Computed values

r²SCAN run on Pd3Sn (space group Pmmn) finished: density of states within about 0.4 eV of the Fermi energy = 0.384 states/eV per atom
LDA run on cadmium carbodiimide (space group R-3m) (remark: doubtful) finished: hole effective mass (harmonic mean over directions) = 0.779 m_0
HSE run on Ba2FeRuO6 (space group Fm-3m) (remark: doubtful: two programs disagree under PBEsol) finished: ⟨dNN⟩ = 2.142 Å
SevenNet-0 (machine-learned potential) run on Nb6TlIn (space group P-4m2), 2/2 superlattice finished: bulk elastic modulus = 155 GPa